Ca$_2$MgTe$_3$ (P$\bar{3}$m1) by r²SCAN+D4 => lowest optical phonon frequency at Γ (imaginary shown as negative) 66.75 cm-1, average high-frequency dielectric constant 6.383, directionally averaged long-wavelength refractive index 2.526, extraordinary minus ordinary refractive index 0.006
InAl$_3$As$_2$Sb$_2$ (R3m) by r2SCAN (remark: without LO-TO splitting) => highest Γ-point phonon frequency 363 cm-1